First-principles data

formula	space group	system	functional	remark	result
gas-phase reaction GeMe3(NMe2) → GeMe3 + NMe2	-	-	ωB97M(2)//PBE0-D3(BJ)	not checked against measurements	ΔH$_{diss}$(298 K) of the bond 326.0 kJ/mol
gas-phase ion-pair formation e⁻ + HfCl3(OEt) → HfCl2(OEt)⁺ + Cl⁻ + e⁻	-	-	PBE0-D3(BJ)//ωB97X-D3(BJ)	not checked against measurements	reaction threshold energy from thermochemistry at 0 K 8.74 eV
SiO2 on Si(001) (model 2)	-	O atom (bonded to 2 Si at 1.62 to 1.63 Å with an angle of 149°; 3.3 Å from the defect's centre; 0.6 Å into the amorphous SiO2 from the interface) at a Si dangling bond (backed by three Si, a centre of the Pb family) (charge 0; spin moment 1 μB; 1.1 Å into the Si from the interface) in a stack	HSE	one small model of the interface	O IAO charge (ground state) -0.90 e
Mo(110) with one threefold-site O atom per two top-layer Mo atoms (2×1 periodicity)	-	C atom (bonded to 3 C and Ru; one of 2 alike) of intact adsorbed tricarbonyl(2,3-dimethylbutadiene)ruthenium, θ = 0.89 nm⁻²	r2SCAN+rVV10	at best metastable, as a reacted form is lower	shortest C-C bond distance 1.41 Å; maximum C–C bond length 1.50 Å; bond distance R(C–Ru) 2.26 Å; Δz above the uppermost heavy atom of the adsorbate-free surface 3.2 Å
beta-Ga2O3	C2/m	Li on Ga's site next to interstitial H, charge -1, at a 4-fold site of Ga, Cs symmetry, atom: the defect's H, with 1 O as neighbours	r²SCAN	-	maximum eigenvalue of the atom's 3×3 on-site Hessian block (all other atoms frozen) 47.0 eV/Å²; on-site IFC (intermediate axis, other atoms fixed) 2.31 eV/Å²; lowest eigenvalue of the single-atom Hessian (all other atoms frozen) 1.76 eV/Å²; ΔZPE (H − D, harmonic approximation) 89 meV
amorphous Al2O3 with 7.2 OH per nm²	-	reaction imidazole → N2C3H3* + H* (by N-H scission), 1.11 nm² cell, gas at 10 Pa	transition-state theory on optB88-vdW//r2SCAN+rVV10	r2SCAN+rVV10 missed its lab check on sticking probabilities; one patch of a glass that a learned potential made; the product can fall back, so it assumes a further step that takes 1 s; the product is barely a minimum; the slab has a lower form; with estimated vibrations	log10 of net reaction events per site per second at 150 °C, disregarding competing reactions -22.4; log10 of net reaction events per site per second at 250 °C, disregarding competing reactions -18.4; log10 of net reaction events per site per second at 350 °C, disregarding competing reactions -16.8; log10 of net reaction events per site per second at 450 °C, disregarding competing reactions -16.4
free-standing (010) slab of monoclinic (P21/c) ZrO$_{2}$ with 3 cation layers	-	zero adsorbate coverage	r2SCAN+rVV10	not checked against measurements; it may have no barrier to the lower form; only metastable	in-plane surface stress τ in the direction of the 5.13 Å cell vector (positive in tension) 0.91 N/m; surface stress ⊥ 5.13 Å cell edge (+ tensile, − compressive) 0.29 N/m; magnitude of the shear component of the surface stress along the 5.13 Å axis 0.76 N/m
bare Ta(110)	-	C atom (in CH3O; bonded to 3 H and O) of reacted MeOH (split into CH3O (on Ta) and H (on Ta)), coverage 0.81 per nm²	PBEsol ΔSCF on r2SCAN+rVV10 geometries	other products may be lower	E$_{B}$(C 1s) (E$_{F}$ = 0, calibrated to one experimental line) 286.22 eV
thermal ALD of ruthenium films on Ru(0001) from Ru(PF$_{3}$)$_{5}$, with H$_{2}$O as the second reactant	-	doses: 10 Pa for 2 s then 100 Pa for 10 s, with 5 s purges	a mean-field microkinetic model on RPBE//rev-vdW-DF2 (worse than guessing on published processes)	this model missed its lab check; no growth of Ru; that may be false, as this functional puts deposition too far uphill	net growth per cycle (GPC) of Ru at 100 °C 0.00 atoms/nm²; net growth per cycle (GPC) of Ru at 200 °C 0.00 atoms/nm²; net growth per cycle (GPC) of Ru at 300 °C 0.00 atoms/nm²; net growth per cycle (GPC) of Ru at 400 °C 0.00 atoms/nm²
process e⁻ + Mo(NH$_{2}$)$_{3}$ → Mo(NH$_{2}$)$_{2}$ + NH$_{2}$⁻ (dissociative attachment, gas phase)	-	-	CCSD(T)//ωB97X-D3(BJ)	not checked against measurements	reaction threshold energy from thermochemistry at 0 K 2.86 eV
Ca$_{2}$Ni$_{12}$As$_{7}$	P-6	r2SCAN-relaxed structure	r2SCAN + Boltzmann transport with a constant mean free path	not checked against measurements	three-axis average of the transverse orbital MR at a field-mean free path product of 100 T nm 2.7 %; three-axis average of the transverse orbital MR at a field-mean free path product of 1000 T nm 78 %; longitudinal orbital magnetoresistance Δρ/ρ at Bℓ = 100 T nm, averaged over three axes 1.5 %; longitudinal orbital magnetoresistance Δρ/ρ at Bℓ = 1000 T nm, averaged over three axes 30 %
bare Si(100), with buckled dimers (p(2×2))	-	Br atom (in Br3Si; bonded to Si; one of 3 alike) of reacted SiBr4 (split into Br3Si (on Si) and Br (on Si)), coverage 0.85 per nm²	r2SCAN on r2SCAN+rVV10 geometries	other products may be lower	Q$_{Bader}$ of Br (ground state) -0.65 e; Br Bader charge (core-hole state, incl. hole charge) 0.05 e; Bader electrons gained by the adsorbate upon core-hole creation (overestimates the charge transfer) 0.31; range of initial-state Br 3d5/2 core-level shifts among like atoms (max − min) 0.10 eV
interstitial H in amorphous In-Zn oxide (In:Zn = 1:5)	-	charge -1, as a hydroxyl whose O is bonded to Zn at 1.95 Å, In at 2.23 Å, with the next O 1.63 Å from H	r²SCAN	a learned potential made the glass; this method's wavenumbers just missed their lab check	harmonic vibrational frequency of the O-H stretch 3053 1/cm; O-H bond length 0.997 Å; QTAIM charge of H 0.60 e
polar o-Hf$_{0.5}$Zr$_{0.5}$O$_{2}$ co-doped on the cation sublattice with Gd (12.5%) and Nb (12.5%)	-	fully relaxed, one Hf$_{12}$Zr$_{12}$Gd$_{4}$Nb$_{4}$O$_{64}$ special quasirandom structure (SQS), single-domain, x_1 along the long axis and x_3 along P, with P referenced to fluorite	GGA-PBEsol	not checked against measurements	piezoelectric stress coefficient e$_{33}$ -1.85 C/m²; piezoelectric stress coefficient e$_{31}$ -2.14 C/m²; piezoelectric stress coefficient e$_{32}$ -1.89 C/m²; piezoelectric stress coefficient e$_{15}$ -0.32 C/m²; piezoelectric stress coefficient e$_{24}$ 0.85 C/m²
the reactant complex of the gas-phase reaction MoCl5 + SiH3OSiOSiH3 → Mo(SiCl(OSiH3)2)Cl4	-	doublet; second reactant: a molecular model of a twofold Si, which is a silylene; surface modeled: silica	r2SCAN-D4//ωB97X-D3(BJ)	not checked against measurements	H$_{rel}$ (298 K, separated reactants as zero) -62.7 kJ/mol
the gas-phase ion-pair formation e⁻ + SeMe2 → SeMe⁻ + CH3⁺ + e⁻	-	-	CCSD(T)//ωB97X-D3(BJ)	not checked against measurements	reaction threshold energy from thermochemistry at 0 K 10.70 eV